Computed values

crystal; system; theory; remark; result
hydroxylated monoclinic HfO2(-111), with 2.3 terminal OH and 2.3 bridging OH per nm²; "O atom (in C6H19N3OTa; bonded to H and Ta, and to Hf of the surface; donating an H bond to O) of the adsorbed product of the step O-Ta(NMe2)4* + H2O → O-Ta(NMe2)3(OH)* + HNMe2 (earlier: Ta(NMe2)5 binds at O-H and loses NMe2 as HNMe2), coverage 0.76 per nm²"; r²SCAN ΔSCF on r²SCAN+rVV10 geometries; "not checked against measurements; the product may have lower forms"; "oxygen 1s core-electron binding energy shift (ΔCEBE) from O bonded to 2 H in gaseous H2O -3.44 eV; initial-state component of the O 1s binding energy shift with respect to O coordinated by 2 H atoms in gaseous H2O 0.30 eV; final-state relaxation contribution to the O 1s chemical shift from oxygen bonded to 2 hydrogen atoms in the free H2O molecule -3.74 eV"
bare Cu(100) surface; "O atom (bonded to O, and to 2 Cu of the surface; one of 2 alike) of intact adsorbed O3, coverage 0.99 per nm²"; RPBE ΔSCF on r²SCAN+rVV10 geometries; "not checked against measurements; at best metastable, as a reacted form is lower"; O 1s XPS BE shift (ref. O bonded to O in O3 gas, adsorbate-free surface WF added) -6.32 eV
amorphous In-Ga-Zn-O (In:Ga:Zn = 5:1:6); O atom (neighbours Ga at 1.87 Å (which has 4 O), In at 2.13 Å (6 O), In at 2.35 Å (6 O), In at 2.43 Å (5 O)), defect-free, quenched sample 7; LAK ΔSCF on r²SCAN geometries; "not checked against measurements; a learned potential made the glass"; ΔE_B(O 1s) with respect to the pristine-film O average 0.18 eV
InGaZnO4 (amorphous); "O atom (neighbours Ga at 1.85 Å (which has 4 O), In at 2.12 Å (5 O), In at 2.14 Å (5 O); 3.62 Å from the defect) at an O vacancy with one H 2.4 Å away (charge -1; as H on metal; the missing O was bonded to 3 In and 1 Ga; the metals nearest to the vacant site are Ga at 1.4 Å, In at 1.9 Å, In at 2.1 Å, In at 2.5 Å and Ga at 3.4 Å)"; HSE06 ΔSCF on r²SCAN geometries; "not checked against measurements; a learned potential made the glass; it may ionize in a larger cell; metals trap two of the electrons, and in HSE06 such forms are almost never as stable as charge +1; without the cell's charged background, about 0.2 eV higher per unit of positive charge"; ΔE_B(O 1s) with respect to the pristine-film O average -0.18 eV